Calculated properties

Ga8Mo2Ni3 (space group I-43d, cubic) by r²SCAN, from the Fermi surface -> average unscreened plasma frequency 0.91 eV
PrPt4B (space group P6/mmm) by PBEsol, from the Fermi surface -> average unscreened plasma frequency 3.83 eV
La3Ru3U (space group R3c, rhombohedral) by r²SCAN, from the Fermi surface -> average unscreened plasma frequency 1.62 eV
AsMnRu (space group P4/nmm, tetragonal) by r²SCAN, from the Fermi surface -> average unscreened plasma frequency 2.29 eV
Mg2AlC (space group P-3m1) by r²SCAN+rVV10, from the Fermi surface -> average unscreened plasma frequency 4.78 eV
CsTe2Y3Zn4 (space group P63/mmc, hexagonal) by r²SCAN, from the Fermi surface -> average unscreened plasma frequency 2.02 eV
Au4In6K (space group P-6m2, hexagonal) by r²SCAN, from the Fermi surface -> average unscreened plasma frequency 5.08 eV
Cu2ILa2 (space group P-6m2, hexagonal) by r²SCAN+rVV10, from the Fermi surface -> average unscreened plasma frequency 2.62 eV
In3NSr3 (space group Cmcm, orthorhombic) by r²SCAN+rVV10, from the Fermi surface -> average unscreened plasma frequency 3.81 eV
CGeTa2 (space group P63/mmc, hexagonal) by r²SCAN, from the Fermi surface -> average unscreened plasma frequency 4.74 eV
Cu2P2Sr (space group I4/mmm, tetragonal) by r²SCAN, from the Fermi surface -> average unscreened plasma frequency 2.49 eV
Sr3GeN (space group Cmcm) by r²SCAN+rVV10, from the Fermi surface -> average unscreened plasma frequency 2.44 eV